formula	system	functional	remark	effective formation energy (against the bulk, stoichiometric crystal at 300 °C) [eV]
the Mo vacancy on Al-terminated C2/m Al8Mo3(100)	ideal cut, lowest-energy termination, cell with β = 101°	PBEsol	not checked against measurements	0.39
Pd vacancy defect on the Fe₂P-type Pd₂Si(101̄0) surface terminated by both Pd and Si atoms	ideal cut, lowest-energy termination	RPBE	not checked against measurements; the crystal distorts easily, so it may depend on the cell	0.29